added N atom at a regular Ge-Ge bond near the GeO2/Ge(001) interface, at a depth of 1.1 Å in the Ge from interface 1 / HISS (remark: one site in one model; the defect moves or rebonds away from this site; includes a wider rearrangement of the stack; not checked against measurements) / Eb vs. free N atom (EF = EV of Ge, positive if bound): 3.56 eV / nitrogen binding energy referenced to the free atom for a Fermi level in the middle of the germanium band gap (positive when bound): 3.10 eV
NbN (niobium nitride) (No. 187), chromium impurity atoms dissolved, chemical potentials bounded by the elemental phases or spontaneous vacancy formation, competing compounds not considered / RPBE on r2SCAN geometries (remark: the same calculation in r2SCAN missed its lab check) / Q (V_Nb mechanism, equilibrium, Nb-rich, from the most stable site): 5.57 eV / activation energy for Nb-vacancy-mediated diffusion at equilibrium under N-rich conditions, referenced to the most stable site: 3.66 eV
gaseous AsH(tBu), name: (tert-butyl)hydridoarsenic / binary-encounter-Bethe (BEB) theory on G0W0 levels//ωB97X-D3(BJ) (remark: this method missed its lab check) / σ_max (total electron-impact ionization): 16.5 Å²
first TS of the aqueous AlCl2(H2O)-AsH2 + HCl reaction (Al-As bond breaking, cluster model of AlAs), 3 further explicit waters, etchant at 1 mol/L, its parts already together, a path on which the metal first binds the new group; at this point: H transfer / ωB97M-V/SMD//B3LYP-D4 / Wiberg bond order between the central Al and the leaving As: 0.75 / IAO charge on the central Al atom: 1.05 e / intrinsic atomic orbital (IAO) charge of the departing arsenic: 0.00 e
dissociation of adsorbed H2O into adsorbed OH and H on C6H6-precovered Mo(110) (1.7 C6H6 per nm²), in-plane cell area 1.75 nm² / r2SCAN+rVV10//rev-vdW-DF2 (remark: the same calculation in rev-vdW-DF2 missed its lab check on clean surfaces' barriers; any barrier to entering the layer is left out) / apparent activation barrier, referenced to the gas-phase reactant: -0.34 eV
theta-Al2O3, interstitial H adjacent to a Ga dopant on an Al site, charge 0, spin 1/2, on the Al site with 4 O at a mean 1.77 Å, about C1 symmetry, nucleus: O with 1 Ga at 1.83 Å and 2 Al at 1.83 to 1.86 Å, 2.24 Å from the atom with the most spin / r2SCAN on HSE06 geometries (remark: this charge is never the stable one) / CQ(¹⁷O): 3.65 MHz / Voronoi spin population of the atom: 0.051 electrons
Cl/4H-SiC(11-20) at 3.7 Cl per nm², starting from the bare surface, surface area of 1.07 nm² per cell / r2SCAN+rVV10 (remark: from a provisional projection) / avg. ICOHP (Si–C back bonds, intact), before modification, surface Si binding 1 added Cl: -8.46 eV / back-bond strength as mean ICOHP after modification, intact Si–C bonds of surface Si bonded to 1 added Cl: -7.48 eV
C-type Sc2O3, Mg dopant on a Sc site adjacent to a F dopant on an O site, lowest-energy configuration for each charge state / HSE06 (remark: the pair may not be bound; not checked against measurements) / (2-/0) transition level above the valence band: 5.61 eV / pressure coefficient of the energy separation from the VBM up to the (0/-2) level: 18 meV/GPa / pressure coefficient of EC − ε(0/-2): -10 meV/GPa
clean (-111) face of ZrO2 in the monoclinic phase, O atom (bonded to C, and to Zr of the surface; O-C 1.16 Å, O-surface Zr 2.49 Å; one of 2 alike) of intact adsorbed dicobalt hexacarbonyl tert-butylacetylene, areal coverage of 0.75 per square nanometer / r2SCAN ΔSCF on r2SCAN+rVV10 geometries (remark: not checked against measurements; at best metastable, as a reacted form is lower) / initial-state part of the O 1s shift (relative to O bonded to C in gaseous CCTBA): -0.03 eV
Ta(HF)(NH)* → Ta(NH)* + HF* on the N-terminated ε-TaN(10-11) surface / harmonic transition-state theory on RPBE//rev-vdW-DF2 (remark: freeing the products takes more than this barrier; a reactant or product has no intact minimum; further bonds break past the saddle) / log10 k_fwd (s⁻¹) at 200 °C: 12.7 / log10 k_fwd (s⁻¹) at 300 °C: 12.7 / log10 k_fwd (s⁻¹) at 400 °C: 12.7
Ru(0001) with 4.0 O/nm² on the terrace, etch step *RuO3 + *O → RuO4(g) (the Ru is an adatom, and takes O from the terrace), surface area of 1.01 nm² per cell / r2SCAN+rVV10 (remark: not checked against measurements; a lower path may exist; a structure isn't fully relaxed; other bonds change too; the saddle may be that of another motion) / activation energy barrier: 0.82 eV / reverse barrier from an intermediate: 0.31 eV
peracetic acid oxidation of the Ge–Ge bond of the Ge model cluster Ge(GeH3)(OH)2–GeH3 in water, stepwise oxidation mechanism, 3 additional explicit waters, etchant concentration 1 mol/L / ωB97M-V/C-PCM//B3LYP-D4 (remark: this method missed its lab check; the change with temperature is unreliable; B3LYP-D4 and ωB97M-V disagree, so the saddle may be misplaced; probably too high, as this functional overestimates saddles with a long O-O bond; ωB97M-V's barriers for Ge and SiGe are far above those from measured etch rates) / log10 k (Eyring, per bond, k in s⁻¹, 80 °C, 1 M etchant): -5.0
MgZn7Se8 (magnesium zinc selenide) (No. 216), interstitial Ta, ordered phase of the alloy / r2SCAN (remark: the spin is unsure; a lower state may be missing) / number of unpaired electrons per defect of charge +5: 0.0 / number of unpaired electrons per defect of charge +3: 2 / number of unpaired electrons per defect of charge +2: 3 / number of unpaired electrons per defect of charge +1: 2 / Ta local moment for q = +3 (PAW sphere): 1.22 Bohr magnetons / Ta local moment for q = +2 (PAW sphere): 1.70 Bohr magnetons
the gas-phase dissociative ionization e⁻ + TiCp(NMe2) → TiCp + NMe2⁺ (rearranged) + 2 e⁻ / CCSD(T)//ωB97X-D3(BJ) (remark: not checked against measurements; a ground state's spin is unsure) / thermodynamic threshold (T = 0 K): 9.57 eV
monoclinic HfO2(-111) hydroxylated to 2.3 bridged and 2.3 terminal OH groups/nm², Ir atom (in C10H14IrO4; bonded to 4 O, and to 2 O of the surface) of the adsorbed product of the step O-H* + Ir(acac)3 → O-Ir(acac)2* + Hacac, areal coverage of 0.76 per square nanometer / HSE06 ΔSCF on r2SCAN+rVV10 geometries (remark: not checked against measurements; the product may have lower forms; less sure for a transition metal in a compound) / core-level Ir 4f7/2 binding-energy shift (relative to Ir bonded to 6 O in gaseous Ir(acac)3): 0.21 eV
elementary step CH3OH* ⟶ CH3O* + H* on a Rh(111) surface precovered with hexafluoroacetylacetonate at 1.3 nm⁻², 1.57 nm² cell, hfac: hexafluoroacetylacetonate / harmonic transition-state theory on optB88-vdW//rev-vdW-DF2 (remark: the same calculation in rev-vdW-DF2 missed its lab check on clean surfaces' barriers; the barrier may be too high, as the path starts above the reactants' lowest state; any barrier to entering the layer is left out) / log10 of the reactive sticking probability at 300 °C, assuming no blocking by the layer: -2.9
W atom inserted into amorphous GeS2, energetically preferred site of each cell, arithmetic mean over cells / r2SCAN+rVV10 on r2SCAN geometries (remark: not checked against measurements; a learned potential made the glass; the guest binds to a flaw of the glass in some cells) / (0/2+) transition level above the valence band: 0.08 eV
partially Cl-substituted Ge(100)-(2×1) with one OH and one H per dimer and all OH on the same side of the row, 1.6 OH nm⁻² exchanged for Cl, reaction OH(surface) + 1/2 Cl2(g) → Cl(surface) + 1/2 O2(g) + 1/2 H2(g), surface area of 1.28 nm² per cell / RPBE//r2SCAN+rVV10 (remark: r2SCAN+rVV10 missed its lab check on metals) / mean energy of reaction for building up this coverage from zero: 0.86 eV
amorphous In-Zn-O with In:Zn = 2:1, O atom (neighbours In at 2.11 Å (which has 5 O), In at 2.16 Å (5 O), In at 2.19 Å (6 O), In at 2.31 Å (6 O); 2.42 Å from the defect) at an O vacancy (charge 0; the missing O was bonded to 4 In; nearest metals In at 2.0 Å, In at 2.0 Å, In at 2.5 Å, In at 2.6 Å and In at 3.3 Å) / LAK with a full core hole on r2SCAN geometries (remark: such values missed their lab check; a learned potential made the glass; it may ionize in a larger cell; includes a lasting rearrangement of the glass) / E_onset(with defect) − E_onset(without defect) for the same atom's O K-edge absorption: -0.35 eV / O K-edge NEXAFS centroid shift referenced to the same atom without the defect: -0.18 eV
a-Ga2O3, Ga atom (with a share of the trapped electrons; neighbours O at 1.91, 2.01, 2.01, 2.09 and 2.13 Å; nearest metal Ga at 2.73 Å; 1.72 Å from the defect) at an O vacancy (charge 0; the missing O was bonded to 4 Ga; nearest metals Ga at 1.2 Å, Ga at 1.7 Å, Ga at 2.2 Å, Ga at 2.5 Å and Ga at 3.5 Å) / HSE06 ΔSCF on r2SCAN geometries (remark: not checked against measurements; a learned potential made the glass) / Ga 2p XPS binding energy shift vs. the mean over Ga atoms in the defect-free film: -0.57 eV
CoSi (cobalt silicide) (No. 198), Cl at a vacancy trap on the Co sublattice, Cl coordinated by 5 Si and 2 Co / r2SCAN (remark: rough, from a coarse k-mesh) / Ω_rel: 11.5 Å³
wurtzite AlN (P63mc), Ca on Al's site next to a vacancy of Al, net spin 0 μB at charge 0 and 1 μB at charge -1 / r2SCAN (remark: a lower electronic state was found; the spin is unsure; such barriers missed their lab check, and real ones can be far lower) / classical barrier to electron trapping by the defect in charge state 0, from configuration-coordinate curves: 1.88 eV / Marcus activation energy for electron capture by the defect in charge state 0: 1.73 eV / classical hole-capture energy barrier from the crossing of the configuration-coordinate curves, initial charge -1: 0.26 eV / Marcus barrier for hole capture in charge state -1: 0.07 eV
bare Cu(100), ordered monolayer of the sulfonic acid C4H10O3S (R-SO3H → RSO3* + ½ H2, R = butyl), 5.26 molecules per nm², 2 per cell / rev-vdW-DF2 (remark: this kind of calculation missed its lab check) / film thickness from the topmost atom of the uncoated substrate to the topmost atom of the monolayer, ignoring hydrogen: 7.4 angstrom
a-InGaZnO4 (cooling rate 3 K/ps), O atom (bonded to 2 In and 1 Ga; 3.96 Å from the defect) at an O vacancy with one H 2.2 Å away (charge -1; as H on metal; the missing O was bonded to 2 Ga and 1 Zn; the metals nearest to the vacant site are Ga at 1.6 Å, Ga at 1.6 Å, Zn at 2.1 Å, Ga at 3.2 Å and Zn at 3.4 Å) / r2SCAN (remark: such values missed their lab check; a learned potential made the glass; metals trap two of the electrons, and in HSE06 such forms are almost never as stable as charge +1) / ¹⁷O QCC (C_Q): 5.71 MHz / EFG tensor asymmetry: 0.31
zinc-blende GaP (No. 216), As dopant on a Ga site, charge -1, spin 1/2, about C3v symmetry, nucleus: P with 4 Ga at 2.36 Å, 5.91 Å from the atom with the most spin, mean of 6 alike / HSE06 / Voronoi spin population of the atom: 0.006 electrons / s contribution to the site's PAW-sphere spin magnetisation: 0.001 electrons / atomic p spin population ρp (PAW sphere): 0.002 electrons
reaction Zr(N(CH3)2)4* → Zr(CH3NCH2)(N(CH3)2)3* + H* on Al-terminated D023-ZrAl3(110) / harmonic transition-state theory on r2SCAN+rVV10//rev-vdW-DF2 (remark: the same calculation in rev-vdW-DF2 missed its lab check on barriers; the barrier may be too low, as DFT didn't follow the whole path) / log10 k_fwd (s⁻¹) at 200 °C: 5.3 / log10 k_fwd (s⁻¹) at 300 °C: 6.7 / log10 k_fwd (s⁻¹) at 400 °C: 7.6 / log10 of the site-normalized backward rate constant in s⁻¹ at unit coverages, 300 °C: 2.5 / log₁₀ of the surface reaction probability per collision from the gas phase at 300 °C: 0.0
amorphous Ga-Zn-O with Ga:Zn = 1:1, O atom (bonded to 2 Ga and 1 Zn; 3.13 Å from the defect) at interstitial H (charge -1; as a hydroxyl; nearest metals Ga at 2.5 Å, Zn at 2.6 Å, Zn at 2.8 Å, Zn at 2.8 Å and Ga at 3.1 Å) / r2SCAN (remark: not checked against measurements; a learned potential made the glass; metals trap two of the electrons; includes a lasting rearrangement of the glass; without the cell's charged background, about 0.2 eV higher per unit of positive charge; with the core hole its sign may differ) / O 1s XPS binding energy shift (initial-state approximation) referenced to the mean of all O sites in the defect-free film: -0.30 eV / change in the atom's initial-state O 1s binding energy on introducing the defect: -0.05 eV
the reaction RuF4* → RuF3* + F* on Al-terminated RuAl(100) precovered with 7.4 C per nm², 1.07 nm² cell / harmonic transition-state theory on optB88-vdW//rev-vdW-DF2 (remark: the same calculation in rev-vdW-DF2 missed its lab check on clean surfaces' barriers; the surface itself rearranges; the layer rearranges into a lower form than its reference; the layer has a lower arrangement that the search missed; counts from the reactant's rearranged layer; the search may have missed a lower arrangement of the layer; further bonds break past the saddle) / log10 k_fwd (s⁻¹) at 200 °C: 9.9 / log10 k_fwd (s⁻¹) at 300 °C: 10.5 / log10 k_fwd (s⁻¹) at 400 °C: 11.0
wurtzite GaN, Si dopant on a Ga site adjacent to a Mn dopant on a Ga site, charge 0, spin 5/2, about Cs symmetry, nucleus: Si with 4 N at 1.74 to 1.79 Å, part of the defect, 3.18 Å from the atom with the most spin / DD-PBE0 on HSE06 geometries (remark: the isotropic part lacks core polarization) / isotropic hyperfine constant a(²⁹Si): -2.89 MHz / anisotropic ²⁹Si hyperfine constant b (A∥ = a + 2b): -0.49 MHz
Sr4Ti3O10:Sn (Ruddlesden-Popper structure, 2 Sn in place of Ti per 2 f.u.), lowest arrangement found, stress-free, space group Cmce / HSE06 on r2SCAN+rVV10 geometries (remark: not checked against measurements; the Ruddlesden-Popper cell can't hold tilts that may lower it; functionals give different space groups) / theoretical band gap Eg: 3.5 eV
adsorbate-free W(110), C atom (bonded to H and 2 C, and to W of the surface; C-C 1.49 to 1.50 Å, C-surface W 2.36 Å) of intact adsorbed RuCp2, areal coverage of 0.88 per square nanometer / RPBE ΔSCF on r2SCAN+rVV10 geometries (remark: not checked against measurements; partly dissociated, with a bond stretched by over 18%) / work-function-corrected C 1s BE shift (adsorbate-free surface Φ added) relative to C bonded to H, 2 C and Ru in gas-phase Ru(C5H5)2: -1.02 eV
[Hf(OH)2(H2O)6]²⁺ + C3H6O3 = [Hf(C3H4O3)(H2O)6]²⁺ + 2 H2O (aqueous), ligand, in any protonation state: L-lactate / ωB97M-V/C-PCM//B3LYP-D4 with no outer waters (remark: not checked against measurements, and ωB97M-V/SMD's mean absolute error on binding constants is 9.3 log units) / logarithm of the equilibrium constant (log_10 K) at 25 °C: 4.6